DFT results

At the r2SCAN+SOC level, SrCr2C2 (No. 139) shows a mean density of states in a window of roughly ±0.2 eV centred on E_F of 0.452 states/eV per atom, a largest local spin magnetic moment μ_spin of 2.092 Bohr magnetons and a largest magnitude of the atomic orbital moment μ_L of 0.004 Bohr magnetons.
At the SevenNet-0 (machine-learned potential) level, Ga2Al3O8 (C2/m) shows a ΔE_f of -2.4 eV per atom.
At the PBEsol level, BiS2 (No. 2) shows an atomic volume of 26 Å3/atom.
According to revTPSS, double perovskite Ba2LuSbO6 has a calculated energy gap of 3.8 eV.